* Cd2MgS3 (Imm2): r²SCAN static dielectric constant 8
* InO3Sc (P6_3/mmc): r²SCAN static dielectric constant 15
* HfO3Sr (P4/mbm): r²SCAN static dielectric constant 59; vs observed: HfO3Sr (Pnma): static permittivity = 28 (single crystal)
* O9S3V (Cc): r2SCAN+U and HSE06 static dielectric constant 13